DFT results

1. NbMoTe4 in P-6m2: hybrid DFT (HSE06) calculated bandgap energy 0.00 eV
2. Ga5PAs4 in I-4m2, -0.8% biaxial strain in the (001) plane: PET-MAD-S 1.6 (machine-learned potential) (remark: without LO-TO splitting) top zone-centre optical mode 353 1/cm
3. MgY3N in Pm-3m: DFT (LDA) formation energy -0.89 eV atom⁻¹
4. LaAuGa$_{6}$ in P4/mmm, #123, (100) in-plane biaxial strain of +2%, no out-of-plane cell relaxation: r2SCAN-L average DOS within approximately ±0.2 eV of the Fermi level 0.286 states/eV per atom, strain energy 6.215 meV atom⁻¹, average in-plane stress (tensile positive) 2.946 GPa
5. VSi$_{2}$ in Cmcm, #63: DFT-PBEsol (remark: without LO-TO splitting) top zone-centre optical mode 454 1/cm
6. CuPt$_{7}$Ge$_{2}$ in Cm, #8: hybrid DFT (HSE06) (remark: doubtful) average DOS within approximately ±0.2 eV of the Fermi level 0.399 states/eV per atom
7. Cd$_{4}$Pb$_{2}$Se$_{3}$STe$_{2}$ in C2, #5: DFT-PBEsol electron band mass 0.30 m_0
8. AgIF$_{6}$ in Fm$\bar{3}$m, #225: DFT (LDA) calculated smallest direct gap 1.900 eV
9. chalcopyrite ZnGeAs$_{2}$ in I$\bar{4}$2d, #122, +2.4% biaxial strain parallel to (110): PET-OMat-S (machine-learned potential) strain energy 10.92 meV atom⁻¹, average in-plane stress (tensile positive) 2.956 GPa
10. MnZrF$_{6}$ in R$\bar{3}$, #148: DFT (r2SCAN) density 3.116 g/cc, average nearest-neighbor distance ⟨d$_{NN}$⟩ 2.025 Å, unit-cell edge length a 5.806 Å, unit cell dimension c 14.25 Å, ⟨d$_{NN}$⟩ (Zr site, 6-fold coordination) 2.015 Å; vs experimental value: density 3.18 g/cm³ (hexagonal, LiSbF6 type, X-ray density), a = 5.77, c = 14.14 Å (hexagonal, LiSbF6 type, X-ray powder diffraction)
11. Nb$_{6}$W in C2/m, #12: hybrid DFT (HSE06) average DOS within approximately ±0.2 eV of the Fermi level 1.043 states/eV per atom
12. NiF$_{3}$ in Pm$\bar{3}$m, #221: SevenNet-l3i5 (machine-learned potential) lowest ω$_{opt}$(Γ) (< 0 if imaginary) 148.6 1/cm
13. YAlSi2O7 in C2: DFT-PBEsol formation energy -3.10 eV atom⁻¹
14. CdSnAs2 in P-4m2, +2.4% biaxial strain in the (001) plane, other dimensions held: mBEEF strain energy 10.25 meV atom⁻¹, average in-plane stress (tensile positive) 2.562 GPa
15. Ba$_{4}$Sn$_{3}$O$_{10}$ in I4/mmm, #139: LAK calculated smallest direct gap 2.752 eV
16. Ba$_{3}$Ti$_{2}$O$_{7}$ in Fmm2, #42, -2.25% uniaxial deformation along [010], cell otherwise fixed: DFT (r2SCAN) average nearest-neighbor distance ⟨d$_{NN}$⟩ 2.105 Å, distance from barium to the closest atom in its first coordination shell 2.660 Å, longest Ba bond length in the first coordination shell 2.949 Å
17. Nb$_{9}$Fe$_{2}$Ru in C2/m, #12: DFT-PBEsol atomic volume 15.8 Å³ per atom
18. InB$_{4}$NAs$_{4}$ in R3m, #160, -2.4% biaxial strain parallel to (10$\bar{1}$0): DFT (LDA) calculated bandgap energy 0.35 eV
19. BeMgCd$_{2}$Te$_{3}$Se in Cm, #8: hybrid DFT (HSE06) (remark: doubtful: it includes the strain energy of another functional's geometry) excess enthalpy over a mechanical mixture of P$\bar{4}$2m BeMgCd$_{2}$Te$_{4}$ and P$\bar{4}$2m BeMgCd$_{2}$Se$_{4}$ 13.43 meV atom⁻¹
20. GdGaO$_{3}$ in C2/m, #12: hybrid DFT (HSE06) net magnetic moment μ 1.40 Bohr magnetons per atom
21. CsVOBr4 in C2: DFT (r2SCAN) formation energy -1.64 eV atom⁻¹
22. Ca$_{2}$CN$_{2}$BrI in Cm, #8: PET-MAD-S 1.6 (machine-learned potential) B$_{0}$ 19 GPa
23. MgZnO$_{2}$ in C2/c, #15: HSE06+BSE n$_{BSE}$(589 nm) 2.011
24. η-Ti$_{3}$N$_{2}$, at p = 10 GPa: GFN1-xTB (tight binding) (remark: without LO-TO splitting) top zone-centre optical mode 446 1/cm
25. CsVN$_{2}$ in Fd$\bar{3}$m, #227: LAK atomic volume 18.6 Å³ per atom
26. MnCuPtAu in Pmmm, #47: AM05 average DOS within approximately ±0.4 eV of the Fermi level 0.296 states/eV per atom, maximum atom-resolved spin moment 3.874 Bohr magnetons
27. scheelite-type BaWO$_{4}$ in I4$_{1}$/a, #88, at p = 3 GPa: optPBE-vdW atomic volume 16.5 Å³ per atom
28. HfNbSe$_{3}$Te in P3m1, #156: optB88-vdW formation energy -0.99 eV atom⁻¹
29. CaScGa in P4/nmm: DFT-PBEsol (remark: doubtful) ρ$_{ab}$ (phonon-limited, 300 K) 69.54 μΩ·cm, phonon resistivity ρ$_{ph}$ parallel to c at T = 300 K 85.43 μΩ·cm, λ 0.272, electronic mean free path at T = 300 K 6.306 nm
30. half-Heusler TiNiGe in F$\bar{4}$3m, #216: LAK calculated bandgap energy 0.81 eV
31. ScLaPt$_{2}$Al$_{2}$ in P$\bar{3}$m1, #164: DFT (r2SCAN) calculated bandgap energy 0.00 eV
32. GaS in R$\bar{3}$m, #166, -3% uniaxial deformation along [11$\bar{2}$0], cell otherwise fixed: r2SCAN+D3(BJ) strain energy 8.084 meV atom⁻¹, longitudinal stress in uniaxial tension (+) or compression (−) -3.999 GPa